compound & case & theory & remark & result \\
\hline
reaction Ir(C2H4)2(Cp)* → Ir(cyclo[CCHCHCHCH])(C2H4)2* + H* on Ir(111) precovered with 5.0 O per nm² & cell cross-section 1.61 nm^2 & harmonic transition-state theory on rev-vdW-DF2 & this method missed its lab check on clean surfaces' barriers; the barrier may be too low, as DFT didn't follow the whole path; any barrier to entering the layer is left out; no saddle, as the path falls straight to the products; may be too fast, as any rise to the separated fragments isn't counted & log10(reaction probability per collision from the gas) at 300 °C, site blocking by the layer ignored 0.0 \\
MoO2I2(ads) → MoOI2(ads) + O(ads) on Mo(321) at an I precoverage of 5.4 nm⁻² & cell cross-section 1.11 nm^2 & harmonic transition-state theory on optB88-vdW//rev-vdW-DF2 & the same calculation in rev-vdW-DF2 missed its lab check on clean surfaces' barriers; the barrier may be far too high, as the path may not begin at the reactant's lowest pose; may be too fast, as any rise to the separated fragments isn't counted & log10(reaction probability per collision from the gas) at 300 °C, site blocking by the layer ignored 0.0 \\
the reaction HCOOH* → HCO* + OH* on Ru(10-15) precovered with 5.9 C2H5 per nm² & 1.35 nm² cell & harmonic transition-state theory on optB88-vdW//rev-vdW-DF2 & the same calculation in rev-vdW-DF2 missed its lab check on clean surfaces' barriers; the layer has a lower arrangement that the search missed; the barrier may be too high, as the path starts above the reactants' lowest state; the layer rearranges into a higher form than its reference, and a lower one may exist; the search may have missed a lower arrangement of the layer; any barrier to entering the layer is left out & log10(reaction probability per collision from the gas) at 300 °C, site blocking by the layer ignored -5.7 \\
reaction Rh(hfac)(CO)2* → Rh(CO)2* + hfac* on Rh(111) precovered with 11.4 Al per nm² & 1.57 nm² cell, hfac: hexafluoroacetylacetonate & harmonic transition-state theory on RPBE//rev-vdW-DF2 & the layer has a lower arrangement that the search missed; the surface itself rearranges; the search may have missed a lower arrangement of the layer; may be too fast, as any rise to the separated fragments isn't counted & log₁₀ of the surface reaction probability per collision from the gas phase at 300 °C 0.0 \\